PbAm$_3$I$_8$ (P3m1, #156) by r2SCAN+rVV10 -> electrons per atom (filled shells, I 5p) 5.2, band centre from the valence band top (filled shells, I 5p) -3.84 eV
Cs$_6$PaO$_6$ (R$\bar{3}$, #148) by r2SCAN+rVV10 -> electrons per atom (filled shells, O 2p) 5.0, band centre from the Fermi level (filled shells, O 2p) -1.25 eV
C$_{13}$H$_8$CuN$_4$O$_6$ (P$\bar{1}$, #2) by r2SCAN+rVV10 -> electrons per atom (filled shells, Cu 3d) 9.2, band centre from the valence band top (filled shells, Cu 3d) -2.50 eV, electrons per atom (filled shells, C 2p) 2.4, band centre from the valence band top (filled shells, C 2p) -6.17 eV, electrons per atom (filled shells, O 2p) 4.7, band centre from the valence band top (filled shells, O 2p) -4.18 eV
MnNiRuSn (F$\bar{4}$3m, #216) by r²SCAN -> electrons per atom (filled shells, Mn 3d) 5.6, band centre from the Fermi level (filled shells, Mn 3d) -2.93 eV, electrons per atom (filled shells, Ni 3d) 8.9, band centre from the Fermi level (filled shells, Ni 3d) -2.52 eV, electrons per atom (filled shells, Ru 4d) 7.7, band centre from the Fermi level (filled shells, Ru 4d) -2.48 eV